strontium calcium copper oxide (Sr8Ca7CuO16) (P1) was studied in r2SCAN, where its density equals 4.35 g/cm³, its energy above competing phases equals 97 meV/atom and its cohesive energy equals 5.31 eV/atom.
Within r2SCAN, titanium palladium telluride (Ti3Pd2Te) (I4/mmm) (remark: the magnetic order is undecided) is found to have a largest atomic moment of 0.88 μB, a magnetisation of 0.13 T, a size of the spin polarisation at Fermi level of 18 % and a lead of parallel spins over the best other order of -12 meV per magnetic atom.
Within r2SCAN, RbBa2O(PO4) (I4/mcm) is found to have a density of 5.08 g/cm³, an energy above competing phases of 51 meV/atom and a cohesive energy of 5.30 eV/atom.
Within r2SCAN, the (112) surface plane of hafnium nickel silicide (HfNiSi) (Pnma) (without spin polarization) is found to have a work function of 4.29 eV.
The (100) surface plane of Co-Os-Pt compound Co23OsPt8 (Amm2) was studied in r2SCAN, where its surface energy equals 2.11 J/m².
ordered HfGe0.5Si0.5O4 (C2/m) was studied in HSE06, where its calculated least direct gap equals 6.74 eV and its calculated band gap with spin-orbit coupling equals 6.74 eV.
Within r2SCAN+rVV10, the Ba-Hf-Au-Ga compound BaHfAu2Ga2 (P-6m2) is found to have a density of 10.45 g/cm³, an energy above competing phases of 0 meV/atom, a cohesive energy of 4.42 eV/atom and a states at Fermi level of 0.53 per eV per atom.
the Ba-Al compound Ba2Al9 (Cmcm) was studied in revTPSS, where its volume equals 22.4 Å³ per atom.